DFT results

- monoclinic Rb2LiTiBr6 (C2/m): r2SCAN+U+rVV10 closest Ti–Br contact distance 2.58 Å, closest Li–Br contact distance 2.66 Å, closest Rb–Br contact distance 3.63 Å
- Y2WO3(SeO3)3 (P-1): r²SCAN closest Se–O contact distance 1.67 Å, closest W–O contact distance 1.76 Å, closest Y–O contact distance 2.27 Å
- tetragonal TiPd12Cu3 (P4/mmm): r²SCAN closest Pd–Cu contact distance 2.71 Å, shortest Pd–Pd bond length 2.71 Å, closest Ti–Pd contact distance 2.73 Å
- rhombohedral FePt2Cu (R-3m): r²SCAN closest Fe–Pt contact distance 2.65 Å, closest Pt–Cu contact distance 2.67 Å
- orthorhombic Co4GaAl3 (Pmmm): r²SCAN closest Co–Al contact distance 2.45 Å, closest Co–Ga contact distance 2.46 Å
- triclinic C12H30CdI10N6O6 (P-1): r2SCAN+rVV10 closest N–H contact distance 1.01 Å, closest H–C contact distance 1.09 Å, closest C–O contact distance 1.26 Å, closest Cd–O contact distance 2.27 Å, shortest I–I bond length 2.78 Å
- Tb3Ni7B2 (P63/mmc): r²SCAN closest Ni–B contact distance 2.03 Å, shortest Ni–Ni bond length 2.51 Å, closest Tb–Ni contact distance 2.90 Å
- Cr2AsN (Pmmn): r²SCAN closest Cr–N contact distance 2.05 Å, closest Cr–As contact distance 2.51 Å
- monoclinic C5H7Br3N2 (P21/c): r2SCAN+rVV10 closest H–N contact distance 1.04 Å, closest C–H contact distance 1.09 Å, closest C–N contact distance 1.34 Å, shortest C–C bond length 1.36 Å, closest C–Br contact distance 1.86 Å, closest H–Br contact distance 2.19 Å
- rhombohedral Mn3Sb(PO4)6 (R3): r2SCAN+U closest P–O contact distance 1.52 Å, closest Mn–O contact distance 1.86 Å, closest Sb–O contact distance 1.94 Å
- trigonal YCu3P2 (P-3m1): r²SCAN closest Cu–P contact distance 2.34 Å, shortest Cu–Cu bond length 2.52 Å, closest Y–P contact distance 2.85 Å
- monoclinic Ca8PtAg2 (Cm): r²SCAN closest Ca–Pt contact distance 2.98 Å, closest Ca–Ag contact distance 2.99 Å
- ReAlSi (P4/nmm): r²SCAN closest Re–Si contact distance 2.53 Å, closest Al–Si contact distance 2.62 Å
- tetragonal Co4PdGa5 (P4/mmm): r²SCAN closest Co–Ga contact distance 2.47 Å, closest Pd–Ga contact distance 2.66 Å
- cubic Sr4As (Pm-3m): r2SCAN+rVV10 closest Sr–As contact distance 3.09 Å, shortest Sr–Sr bond length 4.36 Å
- monoclinic HfS2I2 (C2/m): r2SCAN+rVV10 shortest S–S bond length 2.07 Å, closest Hf–S contact distance 2.57 Å, closest Hf–I contact distance 2.92 Å
- Cs2URe3O12 (R-3m): r2SCAN+U closest Re–O contact distance 1.90 Å, closest U–O contact distance 2.10 Å, closest Cs–O contact distance 3.24 Å
- orthorhombic Ti4Rh3Pd (Pmma): r²SCAN closest Ti–Rh contact distance 2.64 Å, closest Ti–Pd contact distance 2.69 Å
- Pb2MnUO6 (C2/m): r2SCAN+U closest U–O contact distance 1.98 Å, closest Mn–O contact distance 2.18 Å, closest Pb–O contact distance 2.50 Å
- trigonal Li2Ca3Al (P-3m1): r²SCAN closest Li–Ca contact distance 3.23 Å, closest Ca–Al contact distance 3.29 Å
- Ni4Rh4Cu (I4/mmm): r²SCAN shortest Ni–Ni bond length 2.50 Å, shortest Rh–Rh bond length 2.56 Å, closest Rh–Cu contact distance 2.60 Å
- tetragonal MgMo2Ir3 (P4/mmm): r²SCAN closest Mo–Ir contact distance 2.67 Å, closest Mg–Ir contact distance 2.76 Å
- YPt9Sn2 (P4/mmm): r²SCAN closest Pt–Sn contact distance 2.82 Å, shortest Pt–Pt bond length 2.83 Å, closest Y–Pt contact distance 2.87 Å
- LaAlSi (I41md): r²SCAN closest Al–Si contact distance 2.45 Å, closest La–Si contact distance 3.26 Å